Calculated properties

## amorphous In-Ga-Zn oxide (In:Ga:Zn = 1:3:2), Ga atom (bonded to 4 O; 3.14 Å from the defect) at interstitial H (charge -1; as a hydroxyl; nearest metals Zn at 2.6 Å, In at 2.6 Å, In at 2.7 Å, Ga at 3.0 Å and Ga at 3.1 Å)
r²SCAN results
remark: such values missed their lab check; a learned potential made the glass; metals trap two of the electrons, and in HSE06 such forms are almost never as stable as charge +1
⁷¹Ga quadrupole coupling constant (C_Q): -11.6 MHz
asymmetry parameter η of the electric field gradient tensor: 0.56

## a-InGaZnO4 obtained at a quenching rate of 3 K ps⁻¹, Ga atom (bonded to 4 O at 1.81 to 1.95 Å), quenched sample no. 3, free of defects
r²SCAN results
remark: such values missed their lab check; a learned potential made the glass
⁷¹Ga quadrupole coupling constant (C_Q): 17.1 MHz
asymmetry parameter η of the electric field gradient tensor: 0.72

## gallium zinc oxide (amorphous, 1 Ga per 1 Zn), Ga atom (bonded to 4 O; 3.08 Å from the defect) at interstitial H (charge +1; as a hydroxyl; nearest metals Ga at 2.4 Å, Ga at 2.6 Å, Zn at 2.6 Å, Zn at 2.6 Å and Zn at 2.6 Å)
LAK on r²SCAN geometries results
remark: such values missed their lab check; a learned potential made the glass; includes a lasting rearrangement of the glass
⁷¹Ga quadrupole coupling constant (C_Q): 9.9 MHz

## amorphous InGaZnO_x (In/Ga/Zn molar ratio 1/4/1), Ga atom (with a share of the trapped electrons; neighbours O at 1.96, 1.96 and 1.96 Å; nearest metal In at 2.67 Å; 1.53 Å from the defect) at an O vacancy holding one H (charge -1; as H on metal; the missing O was bonded to 1 In and 2 Ga; nearest metals Ga at 1.5 Å, In at 1.6 Å, Ga at 2.3 Å, Ga at 3.3 Å and Zn at 3.6 Å)
r²SCAN results
remark: such values missed their lab check; a learned potential made the glass; metals trap two of the electrons, and in HSE06 such forms are almost never as stable as charge +1
⁷¹Ga quadrupole coupling constant (C_Q): -16.9 MHz
asymmetry parameter η of the electric field gradient tensor: 0.31

## non-crystalline Ga2O3, Ga atom (bonded to 4 O; to 5 O without the defect; 2.27 Å from the defect) at an O vacancy (charge +2; the missing O was bonded to 4 Ga; nearest metals Ga at 2.1 Å, Ga at 2.2 Å, Ga at 2.3 Å, Ga at 2.4 Å and Ga at 3.3 Å)
r²SCAN results
remark: such values missed their lab check; a learned potential made the glass
⁷¹Ga quadrupole coupling constant (C_Q): -15.7 MHz
asymmetry parameter η of the electric field gradient tensor: 0.37

## indium gallium oxide (amorphous, 2 In per 1 Ga), Ga atom (bonded to 5 O; to 4 O without the defect; 3.68 Å from the defect) at an O vacancy holding one H (charge +1; as H on metal; the missing O was bonded to 3 In and 1 Ga; nearest metals In at 2.1 Å, Ga at 2.1 Å, In at 2.4 Å, In at 2.6 Å and In at 3.3 Å)
r²SCAN results
remark: such values missed their lab check; a learned potential made the glass; the sign means little, as η is near 1
⁷¹Ga quadrupole coupling constant (C_Q): -23.2 MHz
asymmetry parameter η of the electric field gradient tensor: 0.97

## indium gallium oxide (amorphous, 1 In per 1 Ga), Ga atom (bonded to 6 O; 3.25 Å from the defect) at an O vacancy holding two H (charge 0; as two H on metals; the missing O was bonded to 1 In and 2 Ga; nearest metals Ga at 1.8 Å, In at 2.1 Å, Ga at 2.9 Å, Ga at 3.0 Å and Ga at 3.3 Å)
HSE06 on r²SCAN geometries results
remark: such values missed their lab check; a learned potential made the glass; includes a lasting rearrangement of the glass
⁷¹Ga quadrupole coupling constant (C_Q): -12.3 MHz

## indium gallium oxide (amorphous, 1 In per 5 Ga), Ga atom (bonded to 4 O at 1.78 to 1.89 Å), quenched sample no. 2, free of defects
HSE06 on r²SCAN geometries results
remark: such values missed their lab check; a learned potential made the glass
⁷¹Ga quadrupole coupling constant (C_Q): 13.4 MHz